{"compound": "L12 ScIr3", "space_group": "Pm-3m, #221", "method": "r2SCAN + SOC", "remark": "not checked against measurements", "ρ₀λ figure of merit in the constant-mean-free-path approximation [×10⁻¹⁶ Ω m²]": 6.98}
{"compound": "the hcp Ru(0001) / 7 atomic planes of Ta-terminated rock-salt TaN(111) / 3 atomic planes of hcp Ru(0001) / fcc Cu(111) junction", "system": "listed from the bottom up, matched at 12:9:12:13 surface cells, strained by up to 1.4%, each crystal's close-packed rows turned from the last one's by 30° then 30° then 16°", "method": "r2SCAN", "remark": "an idealized interface; a lower structure may exist", "interlayer spacing (between the TaN and the Ru) [Å]": 2.25, "shortest N-Ru distance (between the TaN and the Ru) [Å]": 3.68, "shortest Ta-Ru distance (between the TaN and the Ru) [Å]": 2.48}